Simulation summary

Q: What does HSE06 give for S_O–C_Si in α-quartz SiO2 in P3221 (most stable geometry for each charge state) (remark: the supercell may bias an open shell's anisotropy; not checked against measurements)?
A: The slope of the formation energy with tensile biaxial strain in the (001) plane (charge +1, Fermi level at the valence band top) is 19 meV/%, the slope of the formation energy with tensile strain under uniaxial stress along [100] (charge +1, Fermi level at the valence band top, minimum over orientations) is -43 meV/% and the slope of the formation energy with tensile strain under uniaxial stress along [100] (charge +1, Fermi level at the valence band top, maximum over orientations) is 64 meV/%.

Q: What does HSEsol give for Sc_Hf–Nb_Hf in monoclinic HfO2 in P21/c (most stable geometry for each charge state) (remark: the supercell may bias an open shell's anisotropy; not checked against measurements)?
A: The slope of the formation energy with tensile biaxial strain in the (001) plane (charge -1, Fermi level at the valence band top) is 18 meV/% and the slope of the formation energy with tensile strain under uniaxial stress along [100] (charge -1, Fermi level at the valence band top) is -43 meV/%.